First-principles data

Mg2PSb3Si2 (space group C2); DFT (PBEsol); harmonic mean of the directional hole effective masses 0.199 m_0; shear modulus (VRH average) 21.31 GPa; VRH-averaged elastic modulus E 56.25 GPa; Voigt-Reuss-Hill Poisson ratio ν_VRH 0.320; speed of sound (longitudinal, polycrystalline) 4.586 km s⁻¹
Ge3Si (space group P-4m2), at 2 gigapascals; LAK; harmonic mean of the directional hole effective masses 0.145 m_0
Ca2OPo (space group P4/nmm); DFT (PBEsol) (remark: doubtful); harmonic mean of the directional hole effective masses 0.565 m_0
CsSeTeY (space group R3m); DFT (r2SCAN); harmonic mean of the directional hole effective masses 0.435 m_0
Fe3Ge3HfRu3Ti2 (space group Imm2); DFT (r2SCAN); harmonic mean of the directional hole effective masses 0.233 m_0; largest normal-mode wavenumber at the simulation cell's Brillouin-zone center 309.9 1/cm; formation energy referenced to the F-43m phases of TiRuFeGe and HfRuFeGe 7.264 meV/atom
Al8As5Sb3 (space group R3m); DFT (PBEsol); harmonic mean of the directional hole effective masses 0.270 m_0; shear modulus (VRH average) 34.45 GPa; VRH-averaged elastic modulus E 87.50 GPa; c11 114.8 GPa; c12 39.46 GPa
HfN2SeZr (space group C2/m); DFT (PBEsol); harmonic mean of the directional hole effective masses 0.390 m_0; shear modulus (VRH average) 84.46 GPa; VRH-averaged elastic modulus E 216.3 GPa; largest normal-mode wavenumber at the simulation cell's Brillouin-zone center 671.8 1/cm; formation energy referenced to the P-3m1 phases of Hf2N2Se and Zr2N2Se 0.102 meV/atom; Voigt-Reuss-Hill Poisson ratio ν_VRH 0.280
MgSe7Y4 (space group Cm); DFT (r2SCAN); harmonic mean of the directional hole effective masses 0.523 m_0; shear modulus (VRH average) 31.25 GPa; VRH-averaged elastic modulus E 80.86 GPa; Voigt-Reuss-Hill Poisson ratio ν_VRH 0.294; speed of sound (longitudinal, polycrystalline) 4.572 km s⁻¹; polycrystalline shear wave velocity 2.471 km s⁻¹